DFT results

HSE06 predicts that substitutional Zn on the Ag site (site 2 of 4) in intermetallic Ag₄Al₇ [P1, No. 1] (sublattice concentration 1/12) (remark: doubtful) has a substitution energy of 0.01 eV.
GGA-PBEsol gives InGa3N2As2 [P3m1] a volume of 17.6 Å³ per atom.
HSE06 gives a neutral W vacancy defect (14-fold site) in intermetallic Nb₃W₂Mo [P4mm, No. 99] (24-atom host supercell, chemical potentials taken from the elemental phases) (remark: doubtful: it includes the strain energy of another functional's geometry) a defect formation energy of 4.36 eV.
LDA predicts that a two-dimensional crystal of PdTaF₆ (palladium tantalum fluoride) [C2/m, No. 12] (1L nanosheet) has a density of states within about 0.2 eV of the Fermi level of 0.631 states/eV per atom.
GGA-PBEsol predicts that the (010) surface plane of BaSrCdAs₂ (barium strontium cadmium arsenide) [Cmc2₁, No. 36] (8.7 Å thick film) has a calculated smallest direct gap of 0.717 eV.
r²SCAN gives substitutional Ag on the Pd site in Ca₂PdH₄ (calcium palladium hydride) [I4/mmm, No. 139] (sublattice concentration 1/5) a lattice constant a of 3.562 Å, a lattice constant c of 13.90 Å, a mean distance from the doped site to its 2 nearest neighbours of 1.677 Å and a change in volume per atom of 1.273 %.
MACE-MPA-0 (machine-learned potential) predicts that In₄GaAs₄Sb [I-4m2, No. 119] has a bulk modulus of 50 GPa.
r²SCAN predicts that the (10-10) surface of Hf2Mn3Ge [P63/mmc] (4.3 Å film) (remark: doubtful: the cell isn't fully relaxed) has a density of states within about 0.2 eV of the Fermi level of 0.874 states/eV per atom, a spin polarisation near the Fermi level of -21.56 % and a largest spin moment on one atom of 4.066 μB.
rev-vdW-DF2 predicts that Sn substituting for Nb in Nb3Te4 [P63/m] (1 in 12) (remark: doubtful: it includes the strain energy of another functional's geometry) has a substitution energy of 2.13 eV.
HSE06 predicts that SrCaAg₂As₂ (strontium calcium silver arsenide) [P-3m1, No. 164] has a calculated widest gap near the Fermi level of 0.387 eV and a calculated gap between filled and empty levels of 0.387 eV.
MACE-MPA-0 (machine-learned potential) predicts that the (11-20) surface plane of intermetallic Fe₅Co [P-3m1, No. 164] (4.0 Å thick film) has a surface energy of 2.31 J/m².
r²SCAN predicts that substitutional In on the Sn site (site 1 of 4) in Sn₄GeS₄Se [Cm, No. 8] (sublattice concentration 1/12) (remark: doubtful: it includes the strain energy of another functional's geometry) has a substitution energy of 0.01 eV.
GGA-PBEsol gives ScInCrF₆ (scandium indium chromium fluoride) [C2, No. 5] a lowest optical phonon at the zone centre (negative if imaginary) of 57.89 cm⁻¹.
TM gives intermetallic Mg₁₄NiSn [Amm2, No. 38] a density of states within about 0.4 eV of the Fermi level of 0.407 states/eV per atom.
Experimentally, AlSb (zincblende, F-43m) has an electron affinity of 3.65 eV. PBEsol+D3(BJ) gives the (100) surface plane of AlSb (aluminum antimonide) [P4₂/mnm, No. 136] (18.7 Å thick film) an electron affinity of 4.59 eV.
MACE-MPA-0 (machine-learned potential) predicts that Pd₇GaAs₂ (palladium gallium arsenide) [I4/mmm, No. 139] has a shear modulus (Hill average) of 42.76 GPa, a Young's modulus (Hill average) of 116.2 GPa, an elastic constant C11 of 175.7 GPa, an elastic constant C12 of 104.0 GPa, an elastic constant C13 of 122.2 GPa and an elastic constant C33 of 184.0 GPa.